| Crystal | Space group | System | Method | Remark | Result |
|---|---|---|---|---|---|
| HfN3SnTi | P3m1 | - | LDA | - | formation energy from the elements -1.55 eV/atom |
| Sn3SiGe4 | Cm | +1% biaxial strain in the (001) plane | PBE0 | doubtful: the k-mesh, or the interpolation on it, may be too coarse | theoretical E_g 0.51 eV |